| Formula | Case | Functional | Remark | ⁷¹Ga quadrupole coupling C_Q (eQV_zz/h) [MHz] |
|---|---|---|---|---|
| a-InGaZnO4 | Ga atom (bonded to 4 O at 1.82 to 1.91 Å), quenched structure 1, no defects | LAK on r²SCAN geometries | such values missed their lab check; a learned potential made the glass | 18.7 |